Calculated properties

1. (10-10) CsI2In surface (space group P-3m1), 9.0 Å film: DFT (PBEsol) electron affinity χ 2.69 eV
2. gadolinium(III) oxide, (0001) thin film, t ≈ 12 Å, outermost O atoms replaced with Se: DFT (PBEsol) electron affinity χ 5.53 eV